Computed values

When the gas-phase addition Ta((CH3)3CN)(N(CH3)2)3 + H2 → TaH((CH3)3CNH)(N(CH3)2)3 is calculated with ωB97X-D3(BJ), the entropy change of the reaction at 298 K and 1 bar is -119.2 J/(mol K) and the ΔZPVE from reactants to products is 25.0 kJ mol⁻¹. We ran ωB97X-D3(BJ) on the gas-phase reaction MoOF4 + SiF(OSiH3)3 → Mo(OSi(OSiH3)3)F5 (second reactant: a molecular model of a fluoride; surface modeled: silica) and found that its entropy change of the reaction at 298 K and 1 bar is -168.4 J/(mol K) and its ΔZPVE from reactants to products is 3.8 kJ mol⁻¹.